First-principles data

HSE06 hybrid DFT run on HgCu₅ (No. 38) (remark: doubtful: it includes the strain energy of another functional's geometry) finished: energy relative to the P-62m structure = 32.38 meV/atom
MS0 run on YNiIn (No. 62) (remark: doubtful: it includes the strain energy of another functional's geometry) finished: energy relative to the P-62m structure = 18.61 meV/atom
optB88-vdW run on Ca₂In (No. 36) (remark: doubtful: it includes the strain energy of another functional's geometry) finished: energy relative to the P-62m structure = 97.74 meV/atom
DFT-LDA run on rock-salt TiO (remark: doubtful: it includes the strain energy of another functional's geometry) finished: energy relative to the P-62m structure = 245.4 meV/atom
WC run on Pd₂Ge (No. 129) (remark: doubtful: it includes the strain energy of another functional's geometry) finished: energy relative to the P-62m structure = 55.66 meV/atom
r2SCAN+D3(BJ) run on CaAs (P63/mmc), started as wurtzite (remark: doubtful: it includes the strain energy of another functional's geometry) finished: energy relative to the P-62m structure = 581.0 meV/atom
HSE06 hybrid DFT run on CoNiAs (No. 62) (remark: doubtful: it includes the strain energy of another functional's geometry) finished: energy relative to the P-62m structure = -54.92 meV/atom
TM run on ZrIrSi (No. 11) (remark: doubtful: it includes the strain energy of another functional's geometry) finished: energy relative to the P-62m structure = 3.80 meV/atom
r2SCAN+rVV10 run on ScMnGe (No. 62) (remark: not the ground state; doubtful: it includes the strain energy of another functional's geometry) finished: energy relative to the P-62m structure = 4.46 meV/atom
SCAN run on MgYPd (No. 194) (remark: doubtful: it includes the strain energy of another functional's geometry) finished: energy relative to the P-62m structure = 113.7 meV/atom
HSE06 hybrid DFT run on ScAuSn (No. 187) (remark: doubtful: it includes the strain energy of another functional's geometry) finished: energy relative to the P-62m structure = 10.41 meV/atom